Calculated properties

crystal  symmetry  case  method  result
rhombohedral Ba3Y4O9  R3, No. 146  -  HSE  formation energy -3.29 eV per atom
orthorhombic Pd4Au3  Immm, No. 71  B_i  r²SCAN  binding energy (BE) of one additional B atom 0.89 eV; effective volume of one added boron atom 9.1 Å^3; net cell magnetic moment change ΔM for one added B atom 0.00 Bohr magnetons
monoclinic ScHf4NbSi4  Pm, No. 6  -  r²SCAN  cell volume per atom 17.8 Å³ per atom
AlAsO3  R-3  -  r2SCAN+rVV10  ε_STH − ε_VBM 1.52 eV; E_ST(h⁺) 0.36 eV; depth of the small hole polaron state localised on oxygen 0.00 eV
(130)-oriented orthorhombic Sr5In2Bi6 surface  Pbam, No. 55  -  r2SCAN+rVV10  γ_surf 0.58 J m⁻²
(151)-oriented orthorhombic Mn3Al2B2 surface  Cmmm, No. 65  -  r²SCAN  vacuum work function 4.47 eV
tetragonal Sr2Cu2CoO2S2  I4/mmm, No. 139  -  HSE  theoretical E_g (direct) 2.73 eV
ZnNi2SbO6  R3  -  r²SCAN  density ρ 6.46 g/cm^3; E_compound − E_competing phases 56 meV atom⁻¹; cohesive energy (E_coh) 4.41 eV per atom
rhombohedral SrCdO2  R-3m, No. 166  -  HSE  theoretical band gap E_g 3.22 eV
tetragonal La2Ni3IrGe4  P4mm, No. 99  neutral V_La, La-rich  r²SCAN  energy of formation 4.64 eV
tetragonal CaNi2Ge2  I4/mmm, No. 139  -  phonons alone in PBEsol, at 300 K  electron λ_mfp(300 K) 6.2 nm
orthorhombic Ta2Si  Fddd, No. 70  -  r²SCAN  mean formation energy of a set of vacancies 2.79 eV
monoclinic Lu2V2O7  C2/m, No. 12  -  r2SCAN+rVV10  cell volume per atom 13.7 Å³ per atom
orthorhombic Dy3S2Cl5  Pnma, No. 62  -  r2SCAN+rVV10  formation energy -2.63 eV per atom
WNi6Zn  P4/mmm  -  r²SCAN  mean formation energy of a set of vacancies 1.53 eV
CdInSbTe  R3m  -  r²SCAN  G 18 GPa; Young's modulus 48 GPa